DFT results

[HSEsol] rhombohedral CsAu3S2 [R-3m, no. 166]: net magnetization = 0.0 μB/atom
[r2SCAN+rVV10] Ag2AuI3 [Cmc21]: formation energy from the elements = -0.2 eV atom⁻¹
[r2SCAN+U+rVV10] rhombohedral MnMo2Cl12 [R-3, no. 148]: formation energy from the elements = -1.0 eV atom⁻¹
[r2SCAN with spin-orbit coupling] half-Heusler ZrRhBi: Δ_SO (r2SCAN+SOC) = 0.315 eV, spin splitting at the top of the valence band with the r2SCAN meta-GGA = 0.000 meV, conduction-band-edge spin splitting calculated with r²SCAN = 43 meV, Rashba coupling strength α_R at the bottom of the conduction band in r2SCAN = 0.37 eV Å, single-axis share of the spin texture at the conduction band minimum in r²SCAN = 50 %
[DFT-r2SCAN] tetragonal PaUTe8 [P4/mcc, no. 124] (remark: the magnetic order is undecided): net magnetization = 0.0 μB/atom
[DFT-HSE06] RbNaCu4P2 [R3m]: formation energy from the elements = -0.3 eV atom⁻¹
[DFT-r2SCAN] CsCuSe4 [P21]: electronic dielectric permittivity ε_el (r2SCAN meta-GGA) = 6.51
[r2SCAN+rVV10] AlB3O6 [P21]: bulk modulus K = 136 GPa
[DFT-r2SCAN] monoclinic Sr4ZrRu3O12 [P21/c, no. 14]: maximum local magnetic moment = 1.13 μ_B, μ_0M = 0.28 T, ferromagnetic stabilization energy relative to the lowest competing magnetic order = 49 meV per magnetic atom
[DFT-PBEsol] orthorhombic K2NbP2 [Ibam, no. 72]: formation energy from the elements = -0.5 eV atom⁻¹
[r2SCAN+U] CrF3 [P6322]: formation energy from the elements = -3.0 eV atom⁻¹ [experimental value: CrF3 (R-3c): formation enthalpy = -265.2 kcal/mol (298 K)]
[DFT-HSE06] PbBe3O4 [P-62c]: theoretical band-gap energy = 4.4 eV
[DFT-PBE] cubic Laves phase YNi2: formation energy from the elements = -0.4 eV atom⁻¹
[r2SCAN linear response, mean field] trigonal NiAs2O6 [P-31m, no. 162]: mean-field Néel temperature T_N from linear-response theory = 41 K
[r2SCAN+U] monoclinic Cd2FeO4 [P21/c, no. 14]: theoretical smallest direct gap = 1.14 eV
[r2SCAN+U+rVV10] trigonal Na3MoCl6 [P-31c, no. 163]: mass per unit volume = 2.57 g cm⁻³, formation energy with respect to competing phases = -2 meV atom⁻¹
[DD-r2SCANH] NaSiBO4 [P63]: DD-r2SCANH minimum direct gap minus fundamental gap = 0.02 eV
[r2SCAN+rVV10] monoclinic Tl5Tm2Bi3Te10 [P2/m, no. 10]: formation energy from the elements = -0.7 eV atom⁻¹
[DFT-r2SCAN] orthorhombic Cd2SnBi3 [Imm2, no. 44]: average volume per atom = 37 Å^3/atom
[DFT-HSE06] antifluorite Na2Te: formation energy from the elements = -1.1 eV atom⁻¹ [experimental value: formation enthalpy = -351.3 kJ/mol (298 K)]
[r2SCAN+rVV10] rhombohedral Ag2LuBiS4 [R-3m, no. 166]: average volume per atom = 21 Å^3/atom
[DFT-r2SCAN] hexagonal K2NaSn3Bi3 [P63mc, no. 186], non-spin-polarized: formation energy from the elements = -0.3 eV atom⁻¹
[DFT-r2SCAN] monoclinic Sc2FeSi2 [C2/m, no. 12]: average volume per atom = 16 Å^3/atom
[DFT-r2SCAN] tetragonal FeCoNi2Al4 [P4/mmm, no. 123]: mass per unit volume = 5.92 g cm⁻³, atomisation energy per atom = 4.65 eV atom⁻¹